r²SCAN+D4 predicts that monoclinic Nb2Sb3S4 (space group P2_1/m) has a volume of 23 Å³/atom.
r²SCAN+D4 gives monoclinic Te6S3O20 (space group Pm) a net magnetization of 0.0 μB/atom.
DFT-r2SCAN predicts that rhombohedral ScYSr3O6(11-20) (space group R-3c) has a γ_surf of 0.9 J m⁻².
DFT-r2SCAN predicts that the (100) surface of Zn5Ga16Sn3As24 (space group P2) has a γ_surf of 0.7 J m⁻².
r²SCAN+U predicts that NiS2O7 (space group P21) has an incompressibility of 42 GPa.
r²SCAN+rVV10 gives trigonal HfY2O4F2(0001) (space group P-3m1) a valence band maximum below the vacuum level of 5.8 eV.
DFT-PBEsol predicts that hexagonal Cu3Li(10-12) (space group P6_3/mmc) has a γ_surf of 1.4 J m⁻².
DFT-r2SCAN predicts that monoclinic Sc4CsS6 (space group P2_1/m) has a surface energy γ of the lowest-energy face in its most stable termination of 0.25 J m⁻².
DFT-HSE06 predicts that triclinic In2Ca9O12 (space group P1) has a calculated smallest direct band-gap energy Eg,dir of 4.57 eV.
r²SCAN+U gives triclinic LaNiO4 (space group P-1) an enthalpy of formation of -1.9 eV/atom.
DFT-r2SCAN predicts that CmSiO4 (space group I41/amd) has an enthalpy of formation of -3.0 eV/atom.
r²SCAN+rVV10 gives orthorhombic HfNiF7 (space group P2_12_12_1) an incompressibility of 78 GPa.